Computed values

Formula & Space group & Theory & Result \\
\hline
Ca2Pd3Sn5 & Cmc21 & DFT-r2SCAN & electrons per atom (filled shells, Pd 4d) 9.4; band centre from the Fermi level (filled shells, Pd 4d) -3.49 eV; electrons per atom (filled shells, Sn 5s) 1.5; band centre from the Fermi level (filled shells, Sn 5s) -7.35 eV; electrons per atom (filled shells, Sn 5p) 2.8; band centre from the Fermi level (filled shells, Sn 5p) -2.96 eV \\
NbCu & Cmcm & DFT-r2SCAN & interband ε2 (3 eV) 19; interband ε2 (5 eV) 9.1 \\